## MoNi (space group P21/m)
HSE results
lowest q = 0 optical phonon frequency ν_opt (minus sign if imaginary): 115.0 cm-1

## Hf2TiS4Se2 (space group P3m1, #156)
SevenNet-l3i5+D3(BJ) (machine-learned potential) results
lowest q = 0 optical phonon frequency ν_opt (minus sign if imaginary): 23.36 cm-1

## Be2Cd2SeTe3 (space group Fmm2, #42)
GGA-PBEsol results
lowest q = 0 optical phonon frequency ν_opt (minus sign if imaginary): 60.60 cm-1
average lattice thermal conductivity at 300 K: 6.999 W/m-K
κl,avg (300 K, no isotope scattering): 7.235 W/m-K
orientationally averaged electronic relative permittivity εr,∞: 8.101
isotropically averaged refractive index n(λ → ∞): 2.846

## BaPt2Li4 (space group I4/mmm)
MACE-MPA-0 (machine-learned potential) results
lowest q = 0 optical phonon frequency ν_opt (minus sign if imaginary): 53.50 cm-1

## ZnP2 (space group Pna2_1, #33)
r²SCAN results
lowest q = 0 optical phonon frequency ν_opt (minus sign if imaginary): 87.99 cm-1

## WVIr2 (space group P4/mmm, #123)
PET-OMat-S (machine-learned potential) results
lowest q = 0 optical phonon frequency ν_opt (minus sign if imaginary): 92.47 cm-1

## HfNbP (space group P-62m, #189)
PET-MAD-S 1.6 (machine-learned potential) results
lowest q = 0 optical phonon frequency ν_opt (minus sign if imaginary): 71.50 cm-1

## SrAl2Si2O8 (space group P-3, #147)
r²SCAN results
lowest q = 0 optical phonon frequency ν_opt (minus sign if imaginary): 109.6 cm-1
average lattice thermal conductivity at 300 K: 7.064 W/m-K
300 K lattice thermal conductivity (LTC) transverse to the c axis: 8.049 W/m-K
lattice thermal conductivity in the c direction at 300 K: 5.092 W/m-K
κl,avg (300 K, no isotope scattering): 7.086 W/m-K

## ordered Sn0.5Ge0.5C3 (space group P3m1, #156)
GGA-PBEsol results
lowest q = 0 optical phonon frequency ν_opt (minus sign if imaginary): 91.89 cm-1

## Hf2V2CN3 (space group Cmmm, #65)
GGA-PBEsol results
lowest q = 0 optical phonon frequency ν_opt (minus sign if imaginary): 111.4 cm-1
electron-phonon coupling strength λ: 0.613
electron mean free path (EMFP) at 300 K: 3.369 nm

## FeNi4 (space group Immm, #71)
MACE-MPA-0 (machine-learned potential) results
lowest q = 0 optical phonon frequency ν_opt (minus sign if imaginary): 120.2 cm-1

## BaSrAu4Ag2Zn4 (space group C2/m, #12), at 3 gigapascals
PET-OMAD-S (machine-learned potential) results
lowest q = 0 optical phonon frequency ν_opt (minus sign if imaginary): 40.50 cm-1

## Ta2Nb2CN (space group P3m1, #156), under biaxial strain of -1% in the (0001) plane
GGA-PBEsol results
lowest q = 0 optical phonon frequency ν_opt (minus sign if imaginary): 74.74 cm-1

## BaCuGa3 (space group I4mm, #107)
GGA-PBEsol results
lowest q = 0 optical phonon frequency ν_opt (minus sign if imaginary): 81.59 cm-1
phonon resistivity ρph perpendicular to c at T = 300 K: 19.09 μΩ-cm
phonon-induced electrical resistivity in the c direction at 300 K: 30.55 μΩ-cm
electron-phonon coupling strength λ: 0.546
electron mean free path (EMFP) at 300 K: 6.462 nm

## LiCdPTe4 (space group I-4)
PET-OMat-S (machine-learned potential) results
lowest q = 0 optical phonon frequency ν_opt (minus sign if imaginary): 20.00 cm-1

## Y3InN (space group Pm-3m, #221)
r²SCAN results
lowest q = 0 optical phonon frequency ν_opt (minus sign if imaginary): 113.5 cm-1